Simulation summary

With r²SCAN+rVV10 with HSE06 band edges, we obtain for Pnnm Bi2O2S(021) on Pnma PbBr2(001) a valence offset (film less substrate) of 0.945 eV and a conduction offset (film less substrate) of -1.23 eV. With r²SCAN+rVV10 with HSE06 band edges, we obtain for the cubic ZnS(110)/cubic PbTe(100) heterojunction, fit 2 a valence offset (film less substrate) of -1.52 eV and a conduction offset (film less substrate) of 1.50 eV. Calculations on the cubic Li2Se(111)/cubic HfO2(111) heterojunction with r²SCAN+rVV10 with HSE06 band edges yield a valence offset (film less substrate) of 3.07 eV and a conduction offset (film less substrate) of 1.32 eV. With r²SCAN+rVV10 with HSE06 band edges, we obtain for the trigonal BeF2(10-10)/monoclinic HfO2(10-1) heterojunction a valence offset (film less substrate) of -3.42 eV and a conduction offset (film less substrate) of 1.98 eV. With r²SCAN+rVV10 with HSE06 band edges, we obtain for the cubic AgBr(110)/β-SiB3(110) heterojunction, fit 2 a valence offset (film less substrate) of -0.322 eV and a conduction offset (film less substrate) of -0.568 eV. With r²SCAN+rVV10 with HSE06 band edges, we obtain for the monoclinic ZrS3(001)/pyrochlore La2Zr2O7(110) heterojunction a valence offset (film less substrate) of -0.201 eV and a conduction offset (film less substrate) of -3.78 eV. Calculations on the zinc-blende AlSb(110)/tetragonal CdZnTe2(112) [zincblende (110)] heterojunction with r²SCAN+rVV10 with HSE06 band edges yield a valence offset (film less substrate) of 0.297 eV and a conduction offset (film less substrate) of 0.322 eV. Calculations on the cubic NaBr(100)/tetragonal AlInP2(001) [zincblende (100)] heterojunction, fit 3 with r²SCAN+rVV10 with HSE06 band edges yield a valence offset (film less substrate) of -2.31 eV and a conduction offset (film less substrate) of 0.845 eV.